GaRbSbH (P3m1) | PET-OMAD-S (machine-learned potential) | C44: 16.11 GPa | isotropic Poisson ratio (VRH): 0.253 | polycrystalline longitudinal sound velocity: 3.256 km s⁻¹ | speed of sound (shear waves, polycrystal): 1.873 km s⁻¹ | elastic Debye temperature θ_D: 209.9 K
IrIBr₂ (C2) | TASK | calculated band gap E_g: 1.85 eV